{"compound": "ThCr2Si2-type HoIr2Si2", "method": "r2SCAN", "bulk modulus [GPa]": 193}
{"compound": "YIrB", "space_group": "P-6m2", "method": "r2SCAN", "bulk modulus [GPa]": 155}
{"compound": "stillwellite-type BaBAsO5", "method": "r2SCAN", "bulk modulus [GPa]": 84}
{"compound": "Ba2PtSi3", "space_group": "Pmm2", "method": "r2SCAN", "bulk modulus [GPa]": 66}
{"compound": "Y2MgRh4Si3", "space_group": "P-4m2", "method": "r2SCAN", "bulk modulus [GPa]": 149}
{"compound": "CaAg2MgF6", "space_group": "P21/c", "method": "r2SCAN", "bulk modulus [GPa]": 82}
{"compound": "C3H11NO7P2Zn", "space_group": "P-1", "method": "r2SCAN+rVV10", "bulk modulus [GPa]": 31}
{"compound": "Mg2Ir", "space_group": "I4/mmm", "method": "r2SCAN", "bulk modulus [GPa]": 84}
{"compound": "SrRu2Al10", "space_group": "Cmcm", "method": "r2SCAN", "bulk modulus [GPa]": 111}
{"compound": "YMnRuP2", "space_group": "I-4m2", "method": "r2SCAN", "bulk modulus [GPa]": 140}
{"compound": "MnZr4S8", "space_group": "F-43m", "method": "r2SCAN", "bulk modulus [GPa]": 60}
{"compound": "SrAu2ZnAl", "space_group": "I-4m2", "method": "r2SCAN", "bulk modulus [GPa]": 75}